DFT results

When Si substituting for Ge in Pd7InGe2 in Fmmm (1 in 6) is calculated with r2SCAN, the cell length a is 5.699 Å, the unit-cell parameter b is 5.699 Å, the lattice parameter c is 19.80 Å, the mean distance between the dopant and its 8 nearest neighbours is 2.452 Å and the relative change in volume per atom is -0.654 %. We ran optB88-vdW on intermetallic Nb₃WCo₂ in No. 123 and found that its average DOS within approximately ±0.4 eV of the Fermi level is 0.974 states/eV per atom. When the (110) face of intermetallic HfPt₂Au in No. 123 (slab thickness = 4.9 Å) is calculated with PBEsol (remark: doubtful), the electron work function is 4.71 eV. We ran rMS-RPBEl on the (010) face of BaCaSi (barium calcium silicide) in No. 62 (slab thickness = 5.0 Å) and found that its electron work function is 1.75 eV. When Sc incorporated on the Mg sublattice in chalcopyrite magnesium silicon arsenide in No. 122 (1/16 substitution) is calculated with r²SCAN+rVV10 (remark: doubtful: it includes the strain energy of another functional's geometry), the substitutional energy is 0.35 eV. We ran HSE06 on the (110) face of zircon-type CrLuO₄ (slab thickness = 4.9 Å) and found that its magnetic moment per atom is 0.17 μ_B/atom. When the (110) face of intermetallic ScPt₅Zn₄ in No. 123 (slab thickness = 8.2 Å) is calculated with HSE06, the electron work function is 4.34 eV. We ran r2SCAN on S incorporated on the N sublattice (site 2 of 6) in In₂AlN₃ (indium aluminum nitride) in No. 156 (1/18 substitution) and found that its cell length a is 3.419 Å, its lattice parameter c is 17.00 Å, its mean distance between the dopant and its 4 nearest neighbours is 2.485 Å and its relative change in volume per atom is 3.556 %. We ran PET-MAD-S 1.6+D3(BJ) (machine-learned potential) on a neutral Au interstitial in FrAuSe (francium gold selenide) in No. 63 (supercell size: 24 atoms, reference: pure elements) (remark: doubtful: it relaxed to a cell whose proportions differ from the given one's by over 8%) and found that its formation energy E_f is 1.54 eV. When the (100) surface of Hf2Co2Au in P4/mbm (6.9 Å film) is calculated with LDA (remark: doubtful), the average DOS within approximately ±0.2 eV of the Fermi level is 0.831 states/eV per atom. We ran r²SCAN+SOC on the (110) face of Zr₂AuB₂ (zirconium gold boride) in No. 65 (slab thickness = 6.1 Å) and found that its theoretical band gap is 0.00 eV. When a neutral vacancy on the O sublattice (site 4 of 4) in LaYSc₂O₆ (lanthanum yttrium scandium oxide) in No. 31 (supercell size: 40 atoms, reference: pure elements) is calculated with vdW-DF (remark: doubtful: it includes the strain energy of another functional's geometry), the formation energy E_f is 6.95 eV. We ran r2SCAN on Ba₅SnS₆ (barium tin sulfide) in No. 12 and found that its theoretical maximum gap around the Fermi energy is 2.176 eV and its theoretical occupied-unoccupied gap is 2.176 eV. We ran r2SCAN on Os incorporated on the Ru sublattice in intermetallic RuSn₂ in No. 140 (dopant: Os, 12.5%) and found that its cell length a is 6.384 Å, its lattice parameter c is 5.771 Å, its mean distance between the dopant and its 10 nearest neighbours is 2.812 Å and its relative change in volume per atom is 0.166 %. When a sheet of MnTa2F12 in P-1 (1 layer) is calculated with PBEsol+DMFT, the largest long-lived d-shell local moment in the paramagnetic state is 4.908 μ_B and the maximum equal-time d-shell moment is 4.918 μ_B. When a 2D form of Ga₆Se₅S in No. 8 (2 layers thick) is calculated with HSE06+D3(BJ) (remark: doubtful), the hole effective mass (harmonic mean over directions) is 3.439 m0. We ran HSE06+D3(BJ) on a neutral Se vacancy (site 3 of 4) in Hf3TaSe8 in P-3m1 (36-atom cell, from the pure elements) (remark: doubtful: it includes the strain energy of another functional's geometry) and found that its formation energy E_f is 4.51 eV. When intermetallic Ta₂Pd₃ in No. 139 is calculated with SevenNet-l3i5 (machine-learned potential), the formation energy from the elements is -0.26 eV per atom. We ran PBEsol on a neutral Al-on-Mg antisite defect (next to 2 Cu and 10 Mg) in intermetallic Mg₁₄CuAl in No. 187 (supercell size: 48 atoms, reference: pure elements) (remark: doubtful: a reported test of magnetic order or of stability may not show what is said of it) and found that its formation energy E_f is 0.01 eV. We ran HSE06 on Ca₂SiTe₂Se₂ in No. 65 (remark: doubtful: it includes the strain energy of another functional's geometry) and found that its energy of mixing ΔE_mix (reference states: Ca₂SiSe₄ and Ca₂SiTe₄, both in space group Cmmm) is 68.73 meV/atom. When RhTeBr in No. 11 is calculated with r²SCAN+rVV10 (remark: doubtful), the hole effective mass (harmonic mean over directions) is 0.349 m0. We ran mBEEF on the (001) face of intermetallic TiPd₄ in No. 87 (slab thickness = 7.7 Å) and found that its average DOS within approximately ±0.2 eV of the Fermi level is 0.705 states/eV per atom. We ran PBEsol on the (110) face of intermetallic CrNi₄ in No. 87 (slab thickness = 3.9 Å) and found that its surface energy σ is 2.99 J m-2. We ran rMGGAC on a 2D form of β-H₂CoO₂ (2 layers thick) (remark: doubtful: the run may have ended in a false, metastable or unconverged electronic or spin state) and found that its average DOS within approximately ±0.2 eV of the Fermi level is 0.971 states/eV per atom. When a neutral vacancy on the Ca sublattice (site 1 of 2) in Ca₂SnBiO₆ (calcium tin bismuth oxide) in No. 146 (supercell size: 30 atoms, reference: pure elements) is calculated with LDA (remark: doubtful: it includes the strain energy of another functional's geometry), the formation energy E_f is 8.06 eV. We ran PET-OMat-S (machine-learned potential) on intermetallic Ag₂Au₂Sn in No. 8 and found that its bulk modulus K is 87 GPa. When the (111) surface of Ni2As in Fm-3m (9.3 Å film) is calculated with LDA, the electron work function is 4.88 eV. When Cl incorporated on the S sublattice (site 5 of 7) in Zn₄Mg₄S₇Se in No. 6 (1/14 substitution) is calculated with r²SCAN+D4 (remark: doubtful), the M_tot per cell is 0.999 μ_B and the largest atomic spin magnetic moment is 0.168 μ_B. We ran r2SCAN on a neutral As-on-Si antisite defect (site 1 of 2) in La₈Si₅As in No. 82 (supercell size: 28 atoms, reference: pure elements) and found that its formation energy E_f is -1.86 eV. We ran DD-RSH-CAM on ordered Mg₀.₅Cd₀.₅Se in No. 115 and found that its theoretical maximum gap around the Fermi energy is 3.101 eV and its theoretical occupied-unoccupied gap is 3.101 eV. When the (101̄1) face of intermetallic Co₂ZnSn₄ in No. 166 (slab thickness = 3.6 Å) is calculated with HISS, the electron work function is 4.25 eV. We ran HSE06 on a neutral vacancy on the W sublattice (site 3 of 3) in intermetallic Ta₃W₂Mo in No. 65 (supercell size: 36 atoms, reference: pure elements) (remark: doubtful: it includes the strain energy of another functional's geometry) and found that its formation energy E_f is 3.47 eV.